DFT results

Formula	Space group	System	Functional	Volume [A^3/atom]
SrPdCu4	P-6m2	-0.75% biaxial strain in the (0001) plane	r²SCAN	16.1